ωB97M-V/SMD//B3LYP-D4 predicts that the intermediate formed during F⁻-induced Zr–O scission of the ZrO₂ model cluster Zr(OH)₃-OZr(OH)₃ in water (6 further explicit waters, etchant at 1 mol/L, a path on which the metal first binds the new group; at this point: with the bond whole and a new group other than water on the metal) has a Zr(central)–O(leaving) Wiberg index of 0.48, an intrinsic atomic orbital (IAO) charge on the Zr center of 1.76 e, a charge of the departing O atom in the intrinsic atomic orbital basis of -0.83 e and a Zr–F Wiberg index for the newly created bond of 0.63.
ωB97M-V/SMD//B3LYP-D4 predicts that the second transition state in the aqueous cleavage of the Zr-O bond of Zr(OH)F2-OZr(OH)3 (a cluster model of ZrO2) by HCl (3 further explicit waters, etchant at 1 mol/L, its parts already together, a path on which the metal first binds the new group; at this point: Zr-O breaks) has a Zr(central)–O(leaving) Wiberg index of 0.04, an intrinsic atomic orbital (IAO) charge on the Zr center of 1.76 e and a charge of the departing O atom in the intrinsic atomic orbital basis of -0.83 e.
ωB97M-V/SMD//B3LYP-D4 predicts that the first intermediate in the aqueous cleavage of the Zr-O bond of Zr(OH)F2-OZr(OH)3 (a cluster model of ZrO2) by H3PO4 (3 further explicit waters, etchant at 1 mol/L, a path on which the metal first binds the new group; at this point: with the bond whole and a new group other than water on the metal) has a Zr(central)–O(leaving) Wiberg index of 0.96, an intrinsic atomic orbital (IAO) charge on the Zr center of 1.80 e and a charge of the departing O atom in the intrinsic atomic orbital basis of -0.79 e.